Computed values

Q: What does ωB97X-D3(BJ) give for the exchange reaction In(CH3)3(g) + AlCl3(g) → In(CH3)2Cl(g) + Al(CH3)Cl2(g)?
A: The R_In–C (reacting bond in reactant 1) is 2.15 Å, the Mayer bond order of the reacting In-C bond in the first reactant is 1.03, the q(In) (Hirshfeld, reactant 1) is 0.60 e, the d(Al–Cl) of the reacting bond in the second reactant is 2.07 Å, the Mayer's bond order for the reacting aluminum-chlorine bond in the second-listed reactant is 1.27 and the net atomic charge of Al in the second reactant from Hirshfeld analysis is 0.54 e.

Task: estimate the ωB97X-D3(BJ) result for gaseous InEtCl⁺ (singlet, cation of: chloro(ethyl)indium).
Answer: center–ligand internuclear distance R(In–C) 2.113 Å, R_In–Cl 2.219 Å and angle C-In-Cl 179 degrees

Q: What does ωB97X-D3(BJ) give for gaseous InMe(OAc)⁺ (singlet, cation of: (acetato)(methyl)indium)?
A: The center–ligand internuclear distance R(In–C) is 2.088 Å, the center–ligand internuclear distance R(In–O) is 2.109 Å, the angle C-In-O is 149 degrees and the oxygen–indium–oxygen angle is 62 degrees.

Task: estimate the ωB97X-D3(BJ) result for gaseous InMe2(NMe3)⁺ (singlet, cation of: dimethyl(trimethylamine)indium).
Answer: center–ligand internuclear distance R(In–C) 2.101 Å, R_In–N 2.292 Å, carbon–indium–carbon angle 153 degrees and angle C-In-N 103 degrees